Computed values

Ni4TiSiO8 (F-43m), substitutional Sb on the Ni site, 1 out of 8 by DFT-PBEsol => total magnetic moment per cell 13 μB, largest single-site spin moment (m_max) 1.508 μB